{"compound": "BaSrMg2F8", "space_group": "I-4", "method": "r2SCAN", "elastic constant C16 [GPa]": 17.2}
{"compound": "Na4Al3Si3O12I", "space_group": "P-43n", "method": "r2SCAN", "elastic constant C11 [GPa]": 93.3, "elastic constant C12 [GPa]": 44.7, "elastic constant C44 [GPa]": 36.0}
{"compound": "potassium orthosilicate", "space_group": "P21/c", "method": "r2SCAN", "elastic constant C11 [GPa]": 69.6, "elastic constant C12 [GPa]": 32.6, "elastic constant C13 [GPa]": 29.9, "elastic constant C22 [GPa]": 68.6, "elastic constant C23 [GPa]": 14.5, "elastic constant C33 [GPa]": 63.6}
{"compound": "C13H21NO2", "space_group": "P-1", "method": "r²SCAN+rVV10", "elastic constant C44 [GPa]": 6.6, "elastic constant C55 [GPa]": 10.3, "elastic constant C66 [GPa]": 5.2, "elastic constant C14 [GPa]": 2.1, "elastic constant C15 [GPa]": 4.1, "elastic constant C16 [GPa]": 2.9}
{"compound": "Ba2Mg2MnF10", "space_group": "C2/m", "method": "r²SCAN+U", "elastic constant C46 [GPa]": 1.3}
{"compound": "C11H12Cl2", "space_group": "P-1", "method": "r²SCAN+rVV10", "elastic constant C45 [GPa]": 0.8, "elastic constant C46 [GPa]": -0.6, "elastic constant C56 [GPa]": -0.5}
{"compound": "Cu5Au4Al", "space_group": "P-1", "method": "r2SCAN", "elastic constant C11 [GPa]": 216, "elastic constant C12 [GPa]": 115, "elastic constant C13 [GPa]": 128, "elastic constant C22 [GPa]": 217, "elastic constant C23 [GPa]": 129, "elastic constant C33 [GPa]": 212}
{"compound": "Y6Bi3TeSe2", "space_group": "C2/m", "method": "r²SCAN+rVV10", "elastic constant C46 [GPa]": 22.8}
{"compound": "AuInS", "space_group": "P21/c", "method": "r2SCAN", "elastic constant C11 [GPa]": 189, "elastic constant C12 [GPa]": 83.9, "elastic constant C13 [GPa]": 30.3, "elastic constant C22 [GPa]": 157, "elastic constant C23 [GPa]": 39.8, "elastic constant C33 [GPa]": 38.2}
{"compound": "Sc3Au4Al2", "space_group": "C2/m", "method": "r2SCAN", "elastic constant C44 [GPa]": 42.5, "elastic constant C55 [GPa]": 48.9, "elastic constant C66 [GPa]": 51.2, "elastic constant C15 [GPa]": -27.4, "elastic constant C25 [GPa]": -22.5, "elastic constant C35 [GPa]": -26.8}
{"compound": "GaPSe2S2", "space_group": "P222", "method": "r²SCAN+rVV10", "elastic constant C11 [GPa]": 73.2, "elastic constant C12 [GPa]": -0.2, "elastic constant C13 [GPa]": 9.9, "elastic constant C22 [GPa]": 56.2, "elastic constant C23 [GPa]": 6.1, "elastic constant C33 [GPa]": 12.1}
{"compound": "NaHSO4", "space_group": "P21/c", "method": "r2SCAN", "elastic constant C46 [GPa]": 1.4}
{"compound": "BaMg2PtSi", "space_group": "I4mm", "method": "r2SCAN", "elastic constant C11 [GPa]": 104, "elastic constant C12 [GPa]": 21.2, "elastic constant C13 [GPa]": 48.1, "elastic constant C33 [GPa]": 97.0, "elastic constant C44 [GPa]": 26.8, "elastic constant C66 [GPa]": 24.7}
{"compound": "Cd2CP2O6Cl2·5H2O", "space_group": "P-1", "method": "r²SCAN+rVV10", "elastic constant C24 [GPa]": 4.9, "elastic constant C25 [GPa]": 0.1, "elastic constant C26 [GPa]": 13.1, "elastic constant C34 [GPa]": -0.3, "elastic constant C35 [GPa]": -0.6, "elastic constant C36 [GPa]": -0.4}
{"compound": "AgCu2F6", "space_group": "P21/c", "method": "r2SCAN", "elastic constant C11 [GPa]": 85.7, "elastic constant C12 [GPa]": 64.6, "elastic constant C13 [GPa]": 60.1, "elastic constant C22 [GPa]": 87.7, "elastic constant C23 [GPa]": 56.8, "elastic constant C33 [GPa]": 84.3}
{"compound": "VWSi4", "space_group": "C2/m", "method": "r2SCAN", "elastic constant C11 [GPa]": 515, "elastic constant C12 [GPa]": 106, "elastic constant C13 [GPa]": 64.5, "elastic constant C22 [GPa]": 337, "elastic constant C23 [GPa]": 157, "elastic constant C33 [GPa]": 389}
{"compound": "Pd2CuAu2", "space_group": "C2/m", "method": "r2SCAN", "elastic constant C11 [GPa]": 231, "elastic constant C12 [GPa]": 137, "elastic constant C13 [GPa]": 138, "elastic constant C22 [GPa]": 216, "elastic constant C23 [GPa]": 148, "elastic constant C33 [GPa]": 214}
{"compound": "RhPtSn2", "space_group": "Pmc21", "method": "r2SCAN", "elastic constant C44 [GPa]": 79.5, "elastic constant C55 [GPa]": 90.8, "elastic constant C66 [GPa]": 48.5}
{"compound": "BiZrSi2O8", "space_group": "I-4m2", "method": "r2SCAN", "elastic constant C11 [GPa]": 336, "elastic constant C12 [GPa]": 55.7, "elastic constant C13 [GPa]": 128, "elastic constant C33 [GPa]": 410, "elastic constant C44 [GPa]": 85.8, "elastic constant C66 [GPa]": 32.7}
{"compound": "strontium metaborate", "space_group": "Pbcn", "method": "r2SCAN", "elastic constant C44 [GPa]": 19.6, "elastic constant C55 [GPa]": 21.3, "elastic constant C66 [GPa]": 77.2}
{"compound": "Sc6CrRu5", "space_group": "Cmmm", "method": "r2SCAN", "elastic constant C44 [GPa]": 46.1, "elastic constant C55 [GPa]": 45.6, "elastic constant C66 [GPa]": 80.3}
{"compound": "δ-Cu7In3", "method": "r2SCAN", "elastic constant C44 [GPa]": 47.1, "elastic constant C55 [GPa]": 41.2, "elastic constant C66 [GPa]": 52.2, "elastic constant C14 [GPa]": -3.0, "elastic constant C15 [GPa]": 0.0, "elastic constant C16 [GPa]": 6.4}
{"compound": "V2Fe3Zn", "space_group": "P4/mmm", "method": "r2SCAN", "elastic constant C11 [GPa]": 213, "elastic constant C12 [GPa]": 77.9, "elastic constant C13 [GPa]": 88.5, "elastic constant C33 [GPa]": 244, "elastic constant C44 [GPa]": 81.5, "elastic constant C66 [GPa]": 132}
{"compound": "WTeCl9", "space_group": "P-1", "method": "r²SCAN+U+rVV10", "elastic constant C45 [GPa]": -1.1, "elastic constant C46 [GPa]": 0.2, "elastic constant C56 [GPa]": -0.2}